Computed values

ordered AlTe0.5Se0.5 (R3m)
functional: LDA
E_f: -0.47 eV per atom

CuSn (P21/m)
functional: r2SCAN
density of states within about 0.2 eV of the Fermi energy: 0.321 states/eV per atom
⟨vF⟩: 10.96 10⁵ m/s